Calculated properties

tetragonal ordered InP0.5As0.5 [P-4m2, no. 115], (100) biaxial strain, ε∥ = +2%, ε⊥ = 0 by GGA-PBEsol → calculated Eg 0.0 eV
Li2SrTa2Se7 [I4/mmm] by GGA-PBEsol (remark: doubtful: it includes the strain energy of another functional's geometry) → E_f -0.9 eV per atom
HfZrTi2O8 [Pmm2], +4.5% shear strain between [001] and [010] by HSE → calculated Eg 3.6 eV
orthorhombic AlIn3Sb2P2 [Cmm2, no. 35], under an applied pressure of 3 GPa by GGA-PBEsol → cell volume per atom 27 Å³/atom
CdMg3O4 [P3m1] by HSE06@PBE → calculated smallest direct gap 2.565 eV
rhombohedral Sb2Te3 [R-3m, no. 166], under biaxial strain of -1% in the (0001) plane by optB88-vdW → energy relative to the unstrained structure 1.383 meV per atom, mean in-plane stress σ∥ (positive = tensile) -0.647 GPa
monoclinic Zr3CN2 [C2/m, no. 12] by MACE-MPA-0 (machine-learned potential) → lowest optical phonon frequency at Γ (imaginary shown as negative) 119.6 cm^-1
trigonal InGaAlP3 [P3m1, no. 156] by r²SCAN → CBM effective mass 0.15 m0
rhombohedral PbZrSe3 [R3m, no. 160] by PET-OMAD-S (machine-learned potential) (remark: doubtful: it includes the strain energy of another functional's geometry) → E_f -0.9 eV per atom
rhombohedral ordered Ge0.125Si0.875 [R3m, no. 160], +3% strain applied along the [0001] axis by PET-OMat-S (machine-learned potential) → energy relative to the unstrained structure 9.366 meV per atom, uniaxial tensile stress (negative in compression) 4.826 GPa
ordered GeS0.5Se0.5, sheet, biaxial strain ε∥ = +2% by PET-OMat-S (machine-learned potential) (remark: doubtful: it relaxed to a cell whose proportions differ from the given one's by over 8%; without LO-TO splitting) → highest optical phonon frequency at Γ 305 cm^-1
fluorite-type CoSi2 [Fm-3m], +2% biaxial strain in the (001) plane by GGA-PBEsol → lowest optical phonon frequency at Γ (imaginary shown as negative) 314.1 cm^-1